DFT results

Within HISS, Pt6Ag2Zn (Fmmm) is found to have a volume of 15.3 Å³ per atom. Within r2SCAN+D3(BJ)-ATM, hexagonal Y-Zn-Ga compound YZn2Ga (No. 194) is found to have a volume of 18.2 Å³ per atom.